Task: estimate the r2SCAN + spin-orbit coupling result for conduction electrons in Ba1 C1 O3 (space group R3m).
Answer: thermopower at 900 K for a doping level of 1e+18 cm⁻³ -708 uV/K, thermopower at 900 K for a doping level of 1e+19 cm⁻³ -510 uV/K, thermopower at 900 K for a doping level of 1e+20 cm⁻³ -315 uV/K and thermopower at 900 K for a doping level of 1e+21 cm⁻³ -147 uV/K

Task: estimate the HSE06 + spin-orbit coupling result for holes in Ba2Sr(PO4)2 (space group R-3m).
Answer: thermopower at 900 K for a doping level of 1e+18 cm⁻³ 816 uV/K, thermopower at 900 K for a doping level of 1e+19 cm⁻³ 617 uV/K, thermopower at 900 K for a doping level of 1e+20 cm⁻³ 419 uV/K and thermopower at 900 K for a doping level of 1e+21 cm⁻³ 224 uV/K

Task: estimate the r2SCAN + spin-orbit coupling result for electrons in Zn2SnO4 (space group P4122).
Answer: thermopower at 900 K for a doping level of 1e+18 cm⁻³ -457 uV/K, thermopower at 900 K for a doping level of 1e+19 cm⁻³ -263 uV/K and thermopower at 900 K for a doping level of 1e+20 cm⁻³ -101 uV/K

Task: estimate the HSE06 + spin-orbit coupling result for p-type conduction in Na2C6O4Br2·4H2O (space group P-1).
Answer: thermopower at 900 K for a doping level of 1e+18 cm⁻³ 738 uV/K, thermopower at 900 K for a doping level of 1e+19 cm⁻³ 540 uV/K, thermopower at 900 K for a doping level of 1e+20 cm⁻³ 340 uV/K and thermopower at 900 K for a doping level of 1e+21 cm⁻³ 134 uV/K

Q: What does HSE06 + spin-orbit coupling give for p-type conduction in Bi4 O12 Ti3 (space group I4/mmm)?
A: The thermopower at 900 K for a doping level of 1e+18 cm⁻³ is 629 uV/K, the thermopower at 900 K for a doping level of 1e+19 cm⁻³ is 431 uV/K, the thermopower at 900 K for a doping level of 1e+20 cm⁻³ is 234 uV/K and the thermopower at 900 K for a doping level of 1e+21 cm⁻³ is 89 uV/K.

Q: What does r2SCAN + spin-orbit coupling give for electrons in K2PdC2 (space group P-3m1)?
A: The thermopower at 900 K for a doping level of 1e+18 cm⁻³ is -642 uV/K, the thermopower at 900 K for a doping level of 1e+19 cm⁻³ is -445 uV/K, the thermopower at 900 K for a doping level of 1e+20 cm⁻³ is -252 uV/K and the thermopower at 900 K for a doping level of 1e+21 cm⁻³ is -90 uV/K.

Q: What does HSE06 + spin-orbit coupling give for electrons in BaGe4O9 (space group P321)?
A: The thermopower at 900 K for a doping level of 1e+18 cm⁻³ is -514 uV/K, the thermopower at 900 K for a doping level of 1e+19 cm⁻³ is -318 uV/K and the thermopower at 900 K for a doping level of 1e+20 cm⁻³ is -142 uV/K.

Q: What does HSE06 + spin-orbit coupling give for conduction electrons in rhombohedral AgTaO3 (space group R3c)?
A: The thermopower at 900 K for a doping level of 1e+18 cm⁻³ is -737 uV/K, the thermopower at 900 K for a doping level of 1e+19 cm⁻³ is -538 uV/K, the thermopower at 900 K for a doping level of 1e+20 cm⁻³ is -341 uV/K and the thermopower at 900 K for a doping level of 1e+21 cm⁻³ is -151 uV/K.

Q: What does HSE06 + spin-orbit coupling give for conduction electrons in Hf1 Mg2 N4 Zr1 (space group P2/m)?
A: The thermopower at 900 K for a doping level of 1e+18 cm⁻³ is -633 uV/K, the thermopower at 900 K for a doping level of 1e+19 cm⁻³ is -435 uV/K, the thermopower at 900 K for a doping level of 1e+20 cm⁻³ is -243 uV/K and the thermopower at 900 K for a doping level of 1e+21 cm⁻³ is -88 uV/K.

Task: estimate the HSE06 + spin-orbit coupling result for p-type conduction in Ca2 O6 Sn1 Zr1 (space group R3) (remark: The holes are so heavy that they may hop rather than move in bands, which the calculation assumes).
Answer: thermopower at 900 K for a doping level of 1e+18 cm⁻³ 926 uV/K, thermopower at 900 K for a doping level of 1e+19 cm⁻³ 727 uV/K, thermopower at 900 K for a doping level of 1e+20 cm⁻³ 529 uV/K and thermopower at 900 K for a doping level of 1e+21 cm⁻³ 332 uV/K

Q: What does HSE06 + spin-orbit coupling give for conduction electrons in Ca1 Te2 (space group I4/mcm)?
A: The thermopower at 900 K for a doping level of 1e+18 cm⁻³ is -93 uV/K, the thermopower at 900 K for a doping level of 1e+19 cm⁻³ is -430 uV/K, the thermopower at 900 K for a doping level of 1e+20 cm⁻³ is -385 uV/K and the thermopower at 900 K for a doping level of 1e+21 cm⁻³ is -195 uV/K.

Q: What does r2SCAN + spin-orbit coupling give for p-type conduction in Ga1 In1 N2 (space group I-42d) (remark: The undoped crystal's own electrons and holes change the coefficient by 10 μV/K or more up to 10¹⁹ per cm³ at 900 K, and the second set's often at heavier doping and lower temperature too. Those values hang on the gap, and on giving electrons and holes the same relaxation time. r2SCAN usually makes a gap too narrow. HSE06 gives these bands a gap of 1.50 eV)?
A: The thermopower at 900 K for a doping level of 1e+18 cm⁻³ is 227 uV/K, the thermopower at 900 K for a doping level of 1e+19 cm⁻³ is 562 uV/K, the thermopower at 900 K for a doping level of 1e+20 cm⁻³ is 376 uV/K and the thermopower at 900 K for a doping level of 1e+21 cm⁻³ is 189 uV/K.

Task: estimate the HSE06 + spin-orbit coupling result for conduction electrons in Mg1 P1 S1 Se2 (space group C2/m).
Answer: thermopower at 900 K for a doping level of 1e+18 cm⁻³ -709 uV/K, thermopower at 900 K for a doping level of 1e+19 cm⁻³ -510 uV/K, thermopower at 900 K for a doping level of 1e+20 cm⁻³ -314 uV/K and thermopower at 900 K for a doping level of 1e+21 cm⁻³ -130 uV/K

Task: estimate the r2SCAN + spin-orbit coupling result for conduction electrons in high-temperature BaGeO3.
Answer: thermopower at 900 K for a doping level of 1e+18 cm⁻³ -529 uV/K, thermopower at 900 K for a doping level of 1e+19 cm⁻³ -333 uV/K and thermopower at 900 K for a doping level of 1e+20 cm⁻³ -153 uV/K

Task: estimate the r2SCAN + spin-orbit coupling result for p-type conduction in In2 O5 Sr2 (space group C2/m).
Answer: thermopower at 900 K for a doping level of 1e+18 cm⁻³ 805 uV/K, thermopower at 900 K for a doping level of 1e+19 cm⁻³ 606 uV/K, thermopower at 900 K for a doping level of 1e+20 cm⁻³ 408 uV/K and thermopower at 900 K for a doping level of 1e+21 cm⁻³ 213 uV/K

Q: What does HSE06 + spin-orbit coupling give for p-type conduction in Cu1 N3 (space group I41/amd)?
A: The thermopower at 900 K for a doping level of 1e+18 cm⁻³ is 692 uV/K, the thermopower at 900 K for a doping level of 1e+19 cm⁻³ is 494 uV/K, the thermopower at 900 K for a doping level of 1e+20 cm⁻³ is 301 uV/K and the thermopower at 900 K for a doping level of 1e+21 cm⁻³ is 143 uV/K.